Computed values

H2O2-induced oxidation in water of the Al–Sb linkage in an Al(OH)2(H2O)–SbH2 cluster representing AlSb, 3 further explicit waters, etchant at 1 mol/L, multistep oxidation by PBE0-D3(BJ)/SMD//B3LYP-D4 (remark: this method missed its lab check; the metal has fewer neighbors than in many solids, so may react far more easily than its film; the metal may hold too few waters; ωB97M-V's barriers on metals are below measured ones) => ΔG‡(25 °C, largest rise from reactants or any earlier minimum) 46.2 kJ/mol, base-10 logarithm of the per-bond Eyring rate in s⁻¹ at 25 °C and an etchant concentration of 1 mol L⁻¹ 4.7
aqueous Ta-O scission with H2O2 as the etching species (no O-O cleavage, TaO(OH)2-OTaO(OH)2 cluster for Ta2O5), 3 further explicit waters, etchant at 1 mol/L, an alternative to the lowest path found, a path on which the metal first binds the new group by ωB97M-V/SMD//B3LYP-D4 (remark: this method missed its lab check; the metal has fewer neighbors than in many solids, so may react far more easily than its film; the metal may hold too few waters; ωB97M-V's barriers on metals are below measured ones; forms with a further bridge, which can be much lower, were left out) => ΔG‡(25 °C, largest rise from reactants or any earlier minimum) 70.1 kJ/mol
aqueous Si–N bond cleavage in SiF3-NHSiH3 (Si3N4 cluster model) by H2O with the assistance of HF, 3 further explicit waters, etchant at 1 mol/L, an alternative to the lowest path found, associative path by PBE0-D3(BJ)/SMD//B3LYP-D4 (remark: this method missed its lab check; rough, as a constrained structure stands in for a saddle; ωB97M-V's Si-N barriers are far below those from measured etch rates) => ΔG‡(25 °C, largest rise from reactants or any earlier minimum) 68.0 kJ/mol
the aqueous oxidation of the Ge-H bond of Ge(OH)3-H by H2O2, 3 further explicit waters, etchant at 1 mol/L, multistep oxidation by ωB97M-V/SMD//B3LYP-D4 (remark: this method missed its lab check; probably too high, as this functional overestimates saddles with a long O-O bond; ωB97M-V's barriers for Ge and SiGe are far above those from measured etch rates) => ΔG‡(25 °C, largest rise from reactants or any earlier minimum) 139.9 kJ/mol, base-10 logarithm of the per-bond Eyring rate in s⁻¹ at 25 °C and an etchant concentration of 1 mol L⁻¹ -11.7, log_10 of the per-bond second-order Eyring rate constant (M⁻¹ s⁻¹) at 25 °C in the dilute limit -11.7
Si–Si acid hydrolysis of Si(SiH3)(OH)2-SiH3 (silicon cluster model, aqueous, with H3O⁺), 3 further explicit waters, etchant at 1 mol/L, an alternative to the lowest path found, associative path by ωB97M-V/C-PCM//B3LYP-D4 (remark: this method missed its lab check; probably too high, as the hydronium must stay beside the bond) => ΔG‡(25 °C, largest rise from reactants or any earlier minimum) 168.5 kJ/mol
Si-Si scission by H2O(l) (Si model cluster: Si(SiH3)(OH)F-SiH3), 3 further explicit waters, in pure water, an alternative to the lowest path found, associative path by r²SCAN-D4/SMD//B3LYP-D4 (remark: this method missed its lab check) => ΔG‡(25 °C, largest rise from reactants or any earlier minimum) 76.8 kJ/mol
peracetic acid (PAA) oxidation of the Si–Si bond of the Si model cluster SiF3–SiH3 in aqueous solution, 3 further explicit waters, etchant at 1 mol/L, multistep oxidation by ωB97M-V/SMD//B3LYP-D4 (remark: this method missed its lab check) => ΔG‡(25 °C, largest rise from reactants or any earlier minimum) 52.5 kJ/mol, base-10 logarithm of the per-bond Eyring rate in s⁻¹ at 25 °C and an etchant concentration of 1 mol L⁻¹ 3.6, log_10 of the per-bond second-order Eyring rate constant (M⁻¹ s⁻¹) at 25 °C in the dilute limit 3.6
Si–Cl bond rupture in liquid water by H2O attack on SiH(SiH3)2–Cl (a model cluster for halogen-etched Si), 3 further explicit waters, in pure water, an alternative to the lowest path found, direct path with no adduct by ωB97M-V/C-PCM//B3LYP-D4 (remark: this method missed its lab check) => ΔG‡(25 °C, largest rise from reactants or any earlier minimum) 42.0 kJ/mol
reaction of H3PO4 with SiF3–OSi(OH)3 (model compound for SiO2) that cleaves the Si–O linkage in aqueous solution, 3 further explicit waters, etchant at 1 mol/L, an alternative to the lowest path found, associative path by PBE0-D3(BJ)/SMD//B3LYP-D4 (remark: this method missed its lab check) => ΔG‡(25 °C, largest rise from reactants or any earlier minimum) 60.2 kJ/mol
aqueous cleavage of the Si-Ge bond of Si(OSiH3)(GeH3)2-GeH3 (a cluster model of SiGe under its native oxide) by F⁻, 3 further explicit waters, etchant at 1 mol/L, associative path by r²SCAN-D4/SMD//B3LYP-D4 (remark: this method missed its lab check; ωB97M-V's barriers for Ge and SiGe are far above those from measured etch rates) => ΔG‡(25 °C, largest rise from reactants or any earlier minimum) 64.9 kJ/mol, base-10 logarithm of the per-bond Eyring rate in s⁻¹ at 25 °C and an etchant concentration of 1 mol L⁻¹ 1.4
hydrolytic cleavage of the germanium–oxygen bond of the GeO2 model compound Ge(OH)3-OGe(OH)3 facilitated by aqueous NH3, 3 further explicit waters, etchant at 1 mol/L, associative path by r²SCAN-D4/SMD//B3LYP-D4 (remark: this method missed its lab check) => ΔG‡(25 °C, largest rise from reactants or any earlier minimum) 28.0 kJ/mol, base-10 logarithm of the per-bond Eyring rate in s⁻¹ at 25 °C and an etchant concentration of 1 mol L⁻¹ 7.9
aqueous-phase oxidation of the Ge-H bond in the GeH(GeH3)2-H cluster model of Ge by the HO2⁻ anion, 6 further explicit waters, etchant at 1 mol/L, one-step oxidation by PBE0-D3(BJ)/SMD//B3LYP-D4 (remark: this method missed its lab check; ωB97M-V's barriers for Ge and SiGe are far above those from measured etch rates) => ΔG‡(25 °C, largest rise from reactants or any earlier minimum) 108.4 kJ/mol, base-10 logarithm of the per-bond Eyring rate in s⁻¹ at 25 °C and an etchant concentration of 1 mol L⁻¹ -6.2